Calculated properties

monoclinic CBTS [C2, No. 5] by r2SCAN => r2SCAN gap without the coupling 1.21 eV; vs measured: BaCu2SnS4 (phase not stated): band gap = 2.0 eV (approximate experimental value)
tetragonal SrNiC [P4/nmm, No. 129] by r2SCAN+rVV10 => plasma frequency 3.70 eV, rms Fermi velocity 4.55 ×10⁵ m/s, resistivity times mean free path 16.5 ×10⁻¹⁶ Ω m², lowest plasma frequency 1.36 eV, highest plasma frequency 4.43 eV, resistivity times mean free path along best axis 11.5 ×10⁻¹⁶ Ω m²
KNa2TlCl4 [P2/m] by r2SCAN+rVV10 => mean Bader basin volume (K) 20.7 Å³, mean Bader basin volume (Na) 9.4 Å³, mean Bader basin volume (Tl) 30.9 Å³, mean Bader basin volume (Cl) 34.7 Å³
monoclinic Li2VO(P2O7) [P21/c, No. 14] by r2SCAN+U => shear modulus 39.2 GPa, Young's modulus 83.0 GPa, Poisson ratio 0.06, density 2.97 g/cm³, hydrostatic bulk modulus 25.8 GPa, universal anisotropy index 1.6
Ti6SnSb [Pm-3] by r2SCAN => net moment 0.78 μB/atom
orthorhombic SrO3 [Aea2, No. 41] by r2SCAN => electron mass (along b) 0.88 m_e, electron mass (along c) 1.7 m_e, electron mass (along a) 1.7 m_e
tetragonal CrNi2Pd [P4/mmm, No. 123] by r2SCAN => mean Bader basin volume (Cr) 10.1 Å³, mean Bader basin volume (Ni) 11.8 Å³, mean Bader basin volume (Pd) 15.8 Å³
orthorhombic Pd2ZnSi [Cmcm, No. 63] by r2SCAN => width of hyperbolic range 0.00 eV, mean interband ε2 from 800 to 2500 nm 35
monoclinic C15H22N2 [P21, No. 4] by r2SCAN+rVV10 => electrons per atom (filled shells, C 2p) 2.9, band centre from the valence band top (filled shells, C 2p) -5.09 eV, electrons per atom (filled shells, H 1s) 0.6, band centre from the valence band top (filled shells, H 1s) -5.13 eV, electrons per atom (filled shells, N 2p) 3.6, band centre from the valence band top (filled shells, N 2p) -3.96 eV
trigonal Y2ScZn3 [P-3m1, No. 164] by r2SCAN => nearest neighbours (Y–Zn) 2.94 Å, nearest neighbours (Sc–Zn) 3.03 Å
CrMoSiO6 [P42nm] by r2SCAN+U => field gradient Vzz (Cr) -1.85 ×10²¹ V/m², field gradient's asymmetry (Cr) 0.28, quadrupole coupling size (Cr) 6.69 MHz, highest NQR line (Cr) 3.39 MHz, field gradient Vzz (Mo) 11.6 ×10²¹ V/m², field gradient's asymmetry (Mo) 0.40
tetragonal SrIn6Ga2 [P4/mmm, No. 123] by r2SCAN => plasma frequency 5.84 eV, rms Fermi velocity 9.14 ×10⁵ m/s, resistivity times mean free path 14.0 ×10⁻¹⁶ Ω m², lowest plasma frequency 5.10 eV, highest plasma frequency 6.18 eV, resistivity times mean free path along best axis 12.6 ×10⁻¹⁶ Ω m²
triclinic C24H26N4O4 [P-1, No. 2] by r2SCAN with spin–orbit coupling => valence spin splitting 0.00 meV, valence spin splitting coefficient α 0.00 eV Å, conduction spin splitting 0.00 meV, conduction spin splitting coefficient α 0.00 eV Å
monoclinic NaAc(TeO3)2 [C2/c, No. 15] by r2SCAN => field gradient Vzz (Te) -45.8 ×10²¹ V/m², field gradient's asymmetry (Te) 0.32
monoclinic KNaCuBr3 [P21/m, No. 11] by r2SCAN+rVV10 => mean Bader basin volume (K) 20.9 Å³, mean Bader basin volume (Na) 9.3 Å³, mean Bader basin volume (Cu) 14.4 Å³, mean Bader basin volume (Br) 38.7 Å³
orthorhombic Sc11Ni4Al9 [Cmmm, No. 65] by r2SCAN => shear modulus 58.2 GPa, Young's modulus 144 GPa, Poisson ratio 0.24, density 3.75 g/cm³, hydrostatic bulk modulus 92.0 GPa, universal anisotropy index 0.41